Within HSE06 on r²SCAN geometries, an O atom (bonded to 4 Zn; 3.60 Å from the defect) at interstitial H (charge -1; as a hydroxyl; nearest metals Zn at 2.3 Å, Zn at 2.3 Å, Zn at 2.5 Å, In at 2.6 Å and Ga at 2.7 Å) in amorphous In-Ga-Zn oxide (In:Ga:Zn = 5:1:6) (remark: such values missed their lab check; a learned potential made the glass; it may ionize in a larger cell; metals trap two of the electrons, and in HSE06 such forms are almost never as stable as charge +1; includes a lasting rearrangement of the glass) is found to have a quadrupole coupling C_Q of ¹⁷O of 1.90 MHz.
CH2NCCH* → CHCNCH* + H* on Al/Co-terminated CoAl(110) was studied in harmonic transition-state theory on RPBE//rev-vdW-DF2, where its log10 of the forward rate constant in s⁻¹ (200 °C) equals 10.3, its log10 of the forward rate constant in s⁻¹ (300 °C) equals 10.8, its log10 of the forward rate constant in s⁻¹ (400 °C) equals 11.3, its log10 of the backward rate constant in s⁻¹ (300 °C, per site at unit coverages) equals 5.1 and its log10 of the reaction probability per collision from the gas (300 °C) equals 0.0.
A surface Mo atom (bonded to 10 Mo, and to C of the adsorbate; level with the adsorbate-free surface's top heavy atom; one of 2 alike) beside the adsorbed product of the step Co(C5H5)(CO)* → Co(C5H5)* + CO* (earlier: CoCp(CO)2 dissociates at its bond to CO) on bare Mo(110) surface (areal coverage of 0.89 per square nanometer) was studied in r²SCAN+rVV10 (remark: the product may have lower forms), where its shortest bond length Mo-Mo equals 2.67 Å, its longest bond length Mo-Mo equals 3.12 Å and its bond length Mo-C (to the adsorbate) equals 1.95 Å.
A substitutional magnesium impurity at the zinc site in ZnInGaO4 (space group R3m, #160) (ordered structure, neutral charge state, defect concentration 1×10²⁰ cm⁻³) was studied in HSE06 (partly with r²SCAN force constants) + T-matrix and Boltzmann transport (remark: the same calculation in r2SCAN missed its lab check; the real, disordered material conducts heat much less well), where its mean phonon-defect scattering rate from the mass change alone (0.5 THz) equals 0.0019 ns⁻¹, its mean phonon-defect scattering rate from the mass change alone (1 THz) equals 0.030 ns⁻¹, its mean phonon-defect scattering rate from the mass change alone (1.5 THz) equals 0.15 ns⁻¹, its mean phonon-defect scattering rate from the mass change alone (2 THz) equals 0.52 ns⁻¹, its mean phonon-defect scattering rate from the mass change alone (3 THz) equals 5.8 ns⁻¹ and its mean phonon-defect scattering rate from the mass change alone (4 THz) equals 18 ns⁻¹.
Within RPBE//r²SCAN+rVV10, the etch step (*O)2SiF2 + FNO(g) → (*O)SiF3 + *ONO (FNO breaking the Si-O back bond) on α-quartz SiO2(0001) slab terminated with 9.7 fluorine atoms per nm² (simulation box with 1.44 nm² in-plane area) (remark: r2SCAN+rVV10 missed its lab check on barriers; a lower path may exist) is found to have an activation barrier (from the adsorbed state) of 1.13 eV, a transition-state energy (relative to the separated reactants) of 1.28 eV, a reverse barrier of 0.35 eV and an overall barrier (largest rise from any state to a later one) of 1.34 eV.
the aqueous cleavage of the Si-H bond of SiH(SiH3)2-H (a cluster model of silicon) by HF with HCl (direct mechanism with no adduct intermediate, 3 additional explicit waters, preformed etchant complex at 1 mol/L) was studied in LC-ωPBE-D3(BJ)/SMD//B3LYP-D4 (remark: this method missed its lab check; the change with temperature is unreliable), where its log10 of the Eyring rate per bond in s⁻¹ (80 °C, 1 mol/L of preassociated etchant) equals -3.1.
Within TASK on r²SCAN geometries, Ge (Fd-3m) with P on 0.463% of the Ge sites (2.0×10²⁰ cm⁻³) (periodic array of neutral dopants, at the undoped r2SCAN lattice, no spin-orbit coupling, conduction band edge taken at L) (remark: the same calculation in HSE06 missed its lab check; the band edge that is followed isn't the host's outermost in this method) is found to have a calculated change in the band gap (undoped host with as many electrons in jellium) of -0.004 eV.
a pair of neutral Ne and Se atoms in vacuum (lowest potential curve found, separated-atom asymptote set to zero) was studied in scalar-relativistic PBE0 (remark: not checked against measurements), where its interaction energy (2.8 Å apart) equals 0.081 eV and its interaction energy (3 Å apart) equals 0.033 eV.
gaseous SiH3(NHtBu) (name: (tert-butylamino)silane) was studied in binary-encounter-Bethe (BEB) theory on Hartree-Fock orbitals with an ωB97M-V threshold (remark: not checked against measurements), where its total electron-impact ionization cross section at 70 eV equals 16.8 Å², its total electron-impact ionization cross section at 100 eV equals 16.3 Å², its total electron-impact ionization cross section at 200 eV equals 12.8 Å², its total electron-impact ionization cross section at 500 eV equals 7.44 Å² and its total electron-impact ionization cross section at 1000 eV equals 4.49 Å².
The carbon–vacancy pair in Si (total spin moment of 0 μB in the 0 charge state and 1 μB in the -1 charge state) was studied in DFT-HSE06 (remark: the spin is unsure; may be a broken-symmetry spin state), where its mass-weighted displacement ΔQ between the charge states (0/-1) equals 0.90 amu^½ Å and its largest displacement of an atom between the charge states (0/-1) equals 0.08 Å.
Within r²SCAN+rVV10, substitutional Ge on the Al site at the 180° domain wall lying in the (21-30) plane of wurtzite AlN (array of kinks spaced 2.5 cells apart on an IDB*, wall moves as the kinks move, defect of charge +1, wall area 82 Å²/defect) (remark: not checked against measurements; uncorrected for its images' field, which can attract the wall) is found to have a barrier for the wall to step through the defect (easier direction) of 1.240 eV, a barrier for the wall to step through the defect (harder direction) of 1.242 eV, a highest overall climb for the wall to pass the defect (easier direction) of 1.326 eV and a highest overall climb for the wall to pass the defect (harder direction) of 1.331 eV.
Within DFT-PBEsol, the band of the bend of CH bonded to two C (the 3rd highest in wavenumber of 8 such; 2 modes per cell) at the reacting site after the step aniline → NHPh* + H* (aniline dissociates at a bond to H) on pristine Cu(111) (computational cell 0.9 nm² in area) (remark: such values missed their lab check in r2SCAN+rVV10; the product may have lower forms) is found to have a harmonic wavenumber (intensity-weighted mean) of 1130 cm-1.
Within ωB97M-V/SMD//B3LYP-D4, the aqueous cleavage of the Si-F bond of Si(SiH3)3-F (a cluster model of silicon after a halogen's etch) by water (helped by NH4⁺) (3 further explicit waters, etchant at 1 mol/L, direct path with no adduct) (remark: this method missed its lab check) is found to have a Gibbs energy of the reactant complex relative to the separated reactants (25 °C) of 25.1 kJ/mol, a Gibbs energy of the transition state relative to the separated reactants (Si-O forms, Si-F breaks and 4 H transfers, 25 °C) of 80.1 kJ/mol and a Gibbs energy of the product complex relative to the separated reactants (25 °C) of 40.5 kJ/mol.
Within r²SCAN with a full core hole, an O atom (neighbours In at 2.07 Å (which has 5 O), In at 2.14 Å (6 O), In at 2.15 Å (5 O), In at 2.19 Å (6 O)) in amorphous indium gallium zinc oxide with an atomic ratio of In:Ga:Zn = 10:1:1 (pristine structure from quench run 1, 1 eV line broadening, absolute energy scale set by the measured peak of ZnO) (remark: such values missed their lab check; a learned potential made the glass) is found to have an onset of the O K-edge absorption (where the cross-section reaches 0.25 Mb) of 531.86 eV, a centroid of the O K-edge absorption (over 528 to 548 eV) of 538.85 eV, a peak energy of the O K-edge absorption (1st of 4 peaks) of 533.5 eV, a peak energy of the O K-edge absorption (2nd of 4 peaks) of 535.8 eV, a peak energy of the O K-edge absorption (3rd of 4 peaks) of 538.1 eV and a peak energy of the O K-edge absorption (4th of 4 peaks) of 540.9 eV.
An O atom (bonded to 4 In; 2.99 Å from the defect) (the higher in coupling of 2 such) at interstitial H (charge -1; as H on metal; nearest metals In at 2.0 Å, In at 2.0 Å, In at 2.8 Å, In at 2.9 Å and In at 3.0 Å) in amorphous In-Ga-Zn oxide (In:Ga:Zn = 3:1:1) was studied in HSE06 on r²SCAN geometries (remark: such values missed their lab check; a learned potential made the glass; usually not the lowest form at this charge; includes a lasting rearrangement of the glass), where its quadrupole coupling C_Q of ¹⁷O equals 2.83 MHz.
electron-impact cracking of CrO2F2 gas to CrOF2⁺ + O + 2e⁻ was studied in B2GP-PLYP-D3(BJ)//ωB97X-D3(BJ) (remark: not checked against measurements; the double hybrid and the other functionals disagree), where its thermochemical threshold energy at 0 K equals 16.36 eV.